compound	space group	method	remark	enthalpy of mixing ΔH_mix from the P-43m end members Al3InSb4 and InGa3Sb4 [meV/atom]
AlInGa2Sb4	P-42m	DFT-LDA	doubtful: it includes the strain energy of another functional's geometry	3.107
Al2InGaSb4	P-42m	optB88-vdW	doubtful: it includes the strain energy of another functional's geometry	2.630